First-principles data

Crystal & Case & Theory & Remark & Desorption energy of the gaseous product [eV] \\
\hline
α-cristobalite SiO$_{2}$(101) with 4.9 × 10¹⁴ NH$_{2}$ cm⁻² & etch step (*O)SiF3 + H2O(g) → *OH + SiF3(OH)(g) (H2O breaking the last Si-O back bond; once the site has reacted with 2 HF), A$_{cell}$ = 1.63 nm² & r2SCAN+rVV10 & not checked against measurements; a better way to the gas may need less; the surface is metastable, as it has a lower form & 0.84 \\